DFT results

[transition-state theory on rev-vdW-DF2//r2SCAN+rVV10] Si(111) covered by 1 ML F (one per top Si atom), etch step (*Si)2SiF2 → the surface without it + SiF2(g) (SiF2 leaving; once the site has reacted with 1 F2), 1.15 nm² slab cell (remark: r2SCAN+rVV10 missed its lab check on barriers; a lower path may exist; an adsorbed atom starts beneath the surface; the products lie above the transition state): log10 of the rate constant of crossing the barrier in s⁻¹ (25 °C) = -18.8, log10 of the rate constant of crossing the barrier in s⁻¹ (250 °C) = -4.1, log10 of the rate constant of crossing the barrier in s⁻¹ (600 °C) = 3.8
[transition-state theory on rev-vdW-DF2//r2SCAN+rVV10] amorphous SiO₂ with a surface OH concentration of 4.1 per nm², reaction O-Si(OEt)3* + H2O → O-Si(OH)(OEt)2* + EtOH (co-reactant's ligand exchange; following O-H* + Si(OEt)4 → O-Si(OEt)3* + EtOH; the grafted Si is bonded to one O of the surface), in-plane supercell area 1.45 nm² (remark: r2SCAN+rVV10 missed its lab check on barriers; a higher saddle may lie on the way; a lower path may exist; one patch of a glass that a learned potential made): log10 of the rate constant of crossing the barrier in s⁻¹ (from the adsorbed state, 300 °C) = 2.8, log10 of the rate constant of crossing the barrier in s⁻¹ (from the adsorbed state, 400 °C) = 4.0
[transition-state theory on HSE06-D3(BJ)//r2SCAN+rVV10] H-terminated Si(001)-(2×1) except at the reaction site, reaction SiH3CH3(g) → SiH3* + CH3* (dissociative adsorption) at the two atoms of one dimer (bare Ge and bare Ge), in-plane supercell area 2.36 nm² (remark: r2SCAN+rVV10 missed its lab check on barriers): log10 of the rate constant of crossing the barrier in s⁻¹ (from the adsorbed state, 800 °C) = 5.3, log10 of the rate constant of crossing the barrier in s⁻¹ (from the adsorbed state, 1000 °C) = 6.4